Computed values

the Σ99 (557)[1-10] symmetric tilt grain boundary in fcc Au was studied in DFT (r2SCAN) (remark: a lower structure may exist; may depend on the cell's size), where its shortest Au-Au distance equals 2.79 Å.